Computed values

With r2SCAN meta-GGA, we obtain for trigonal TlBa₂RhNb₂O₉ in P-3m1, no. 164 a mass per unit volume of 7.59 g/cc and a cohesive energy of 5.87 eV per atom.
With r2SCAN meta-GGA, we obtain for MoAlB MAB phase a mass per unit volume of 6.41 g/cc, an E_hull (compound itself excluded from the hull) of -44 meV atom⁻¹, a cohesive energy of 5.62 eV per atom and a density of states at the Fermi energy of 0.22 per eV per atom. Experiment gives MoAlB (Cmcm) a density of 6.373 g/cm³.
With r2SCAN+rVV10, we obtain for monoclinic SiSe in C2/m, no. 12 a mass per unit volume of 3.39 g/cc, a cohesive energy of 4.04 eV per atom and a density of states at the Fermi energy of 0.032 per eV per atom.
Calculations on triclinic lanthanum thorium tungsten oxide La₃ThW₆O₂₄ in P1, no. 1 with HSE06 hybrid DFT yield a mass per unit volume of 6.92 g/cc.
Calculations on trigonal niobium carbide Nb₂C in P-3m1, no. 164 with r2SCAN meta-GGA yield a mass per unit volume of 7.75 g/cc, an E_hull (compound itself excluded from the hull) of 11 meV atom⁻¹, a cohesive energy of 7.41 eV per atom and a density of states at the Fermi energy of 0.27 per eV per atom. In the lab, it shows a density of 7.85 g/cm³ (Mo2C type, x-ray). In the lab, Nb2C (hexagonal, P63/mmc) shows a cohesive energy of 8.1 eV per atom (atomization energy from thermochemical data at 298 K).
Calculations on monoclinic Na₆MgScAl₃SnO₁₂ in C2, no. 5 with r2SCAN meta-GGA yield a mass per unit volume of 3.98 g/cc, an E_hull (compound itself excluded from the hull) of 47 meV atom⁻¹ and a cohesive energy of 5.12 eV per atom.
Calculations on CsBeAlTe3 in C2/c with r2SCAN+rVV10 yield a mass per unit volume of 4.61 g/cc, an E_hull (compound itself excluded from the hull) of 11 meV atom⁻¹ and a cohesive energy of 3.46 eV per atom.
With r2SCAN meta-GGA, we obtain for rhombohedral La₂Th₃CN₄ in R-3m, no. 166 a mass per unit volume of 9.48 g/cc, an E_hull (compound itself excluded from the hull) of 3 meV atom⁻¹, a cohesive energy of 6.68 eV per atom and a density of states at the Fermi energy of 0.27 per eV per atom.
With r2SCAN+rVV10, we obtain for monoclinic bismuth telluride Bi₁₂Te₁₇ in C2/m, no. 12 (spin polarisation off) a mass per unit volume of 6.26 g/cc, a cohesive energy of 2.71 eV per atom and a density of states at the Fermi energy of 0.094 per eV per atom.
With r2SCAN+rVV10, we obtain for LiZn6AlO8 in Pmn21 a mass per unit volume of 5.11 g/cc, an E_hull (compound itself excluded from the hull) of 13 meV atom⁻¹ and a cohesive energy of 4.38 eV per atom.
With r2SCAN meta-GGA, we obtain for rhombohedral nickel indium tin selenide Ni₃InSnSe₂ in R-3m, no. 166 a mass per unit volume of 7.88 g/cc, an E_hull (compound itself excluded from the hull) of 64 meV atom⁻¹, a cohesive energy of 3.85 eV per atom and a density of states at the Fermi energy of 0.49 per eV per atom.
Calculations on monoclinic yttrium tantalum nitride Y₃TaN₄ in C2/m, no. 12 with r2SCAN meta-GGA yield a mass per unit volume of 7.91 g/cc, an E_hull (compound itself excluded from the hull) of 57 meV atom⁻¹, a cohesive energy of 6.69 eV per atom and a density of states at the Fermi energy of 0.23 per eV per atom.
With r2SCAN meta-GGA, we obtain for 2H-WS2 in P63/mmc a mass per unit volume of 7.19 g/cc, an E_hull (compound itself excluded from the hull) of -907 meV atom⁻¹ and a cohesive energy of 5.53 eV per atom. As measured, WS2 (P63/mmc) has a density of 7.73 g/cm³ and a cohesive energy of 5.78 eV per atom.
Calculations on rhombohedral ZrGeO₃ in R-3, no. 148 with r2SCAN meta-GGA yield a mass per unit volume of 4.27 g/cc, an E_hull (compound itself excluded from the hull) of 255 meV atom⁻¹ and a cohesive energy of 6.17 eV per atom.
With r2SCAN meta-GGA, we obtain for tetragonal copper niobium tungsten oxide CuNbWO₆ in P-42₁m, no. 113 a mass per unit volume of 6.89 g/cc, an E_hull (compound itself excluded from the hull) of 48 meV atom⁻¹ and a cohesive energy of 6.12 eV per atom.
With r2SCAN+rVV10, we obtain for monoclinic nickel palladium gallium sulfide Ni₇PdGa₁₆S₃₂ in C2/m, no. 12 a mass per unit volume of 4.04 g/cc, an E_hull (compound itself excluded from the hull) of 14 meV atom⁻¹ and a cohesive energy of 4.05 eV per atom.